LDA run on ZnHg3Te4 in P-43m (remark: doubtful: it includes the strain energy of another functional's geometry) finished: alloy formation enthalpy from the F-43m parent compounds ZnTe and HgTe = 8.306 meV/atom
PBEsol+D3(BJ) run on HgZn3Te4 in P-43m, No. 215 (remark: doubtful: it includes the strain energy of another functional's geometry) finished: alloy formation enthalpy from the F-43m parent compounds ZnTe and HgTe = 9.429 meV/atom